| compound | system | theory | remark | ∫(ρ↑ − ρ↓) dV over the atom's Voronoi cell [electrons] |
|---|---|---|---|---|
| zinc-blende SiGe | C–vacancy defect pair ($\mathrm{C_{Si}}$–$\mathrm{Vac_{Si}}$), an ordered alloy, charge +1, spin 1/2, about Cs symmetry, nucleus: Si with 4 Ge at 2.39 to 2.47 Å, 2.47 Å from the atom with the most spin, mean of 2 alike | DD-PBE0 on HSE06 geometries | sensitive to the k-mesh | 0.035 |